First-principles data

According to TASK, V_As + F near the Al$_{2}$O$_{3}$/In$_{0.5}$Ga$_{0.5}$As(001) interface with cation termination (4.9 Å into the In0.5Ga0.5As from interface 1, the upper cation-terminated (001) face of In0.5Ga0.5As against Al2O3) (remark: one site in one model; a metastable level in HSE06; includes a wider rearrangement of the stack; the same calculation in HSE06 missed its lab check) has a Fermi level position above the In$_{0.5}$Ga$_{0.5}$As VBM where the stable charge state changes between +2 and +1 of 0.51 eV.